With rSCAN, we obtain for CaAl2P2 (R-3m) (constrained to the CaAl2As2 lattice) a calculated Eg (direct) of 1.509 eV. Calculations on CaV2O6 (C2/m) ((001) plane strained biaxially by -1.5%) with GGA-PBEsol yield a lowest optical-branch frequency at the BZ center (negative for an imaginary mode) of 99.35 cm-1, a mean electronic dielectric constant ε∞ of 3.891 and a directionally averaged long-wavelength refractive index of 1.972.